hydroxylated (1̄11) surface of monoclinic HfO₂ (2.3 terminal OH/nm², 2.3 bridging OH/nm², 2.3 H₂O/nm²), Si atom (in C4H12NSi; bonded to 2 H and N, and to O of the surface) of the adsorbed product of the step O-H* + SiH2(NEt2)2 → O-SiH2(NEt2)* + HNEt2, coverage = 0.76/nm2 / r2SCAN+rVV10 (remark: the product may have lower forms) / minimum Si–H bond length 1.47 Å / longest Si–H bond 1.49 Å / internuclear distance of the silicon-nitrogen bond 1.78 Å / Si(adsorbate)-O(surface) bond distance 1.61 Å / vertical offset Δz from the highest non-H atom of the pre-adsorption surface 0.9 Å